Crystal & Symmetry & Case & Functional & Result \\
\hline
AlWO$_4$ & #12 & V$_\text{O}$ migration, ion charge: -2, path: the easiest that leads in all three directions & r2SCAN+U on a learned potential's paths & energy barrier for 3D migration 1.90 eV \\
Sr2AgGe3 & Fmmm & neutral Ge vacancy, site 16n at 0.25 0 0.08, Ge-rich & r²SCAN & formation energy 1.86 eV \\
SrZnNiF$_6$ & #163 & (10$\bar{1}$0) slab, terminated by Zn (out of ZnNi), with half a plane of F, half a plane of F, Ni (out of ZnNi) and Sr$_2$F$_4$ beneath, from the bulk band edges & r2SCAN+U & E$_{vac}$ − E$_{CBM}$ 2.10 eV \\
α-quartz SiO$_2$ & - & As–As complex (AsSi–AsSi) & r²SCAN & metastable charge-state transition level (+2/+1) referenced to the VBM 1.98 eV \\